First-principles data

| compound | space group | method | remark | result |
|---|---|---|---|---|
| Lu2Na2S3O | C2 | HSE06 | doubtful: the cell's symmetry or starting geometry may have kept it from a lower structure | calculated electronic band gap 3.50 eV |
| Pd2Sn2Te5Se3 | P1 | MS-B86bl | doubtful: it includes the strain energy of another functional's geometry | ΔEf -0.14 eV atom⁻¹ |